HfSc15Zn7TlO32 (space group Cm, No. 8)
functional: r²SCANh
D_calc: 4.92 g/cm³
E_hull (compound itself excluded from the hull): 75 meV atom⁻¹

Cu2SeS (space group I-42d, No. 122), (211)-oriented surface
functional: PBEsol
γ_surf: 0.50 J/m2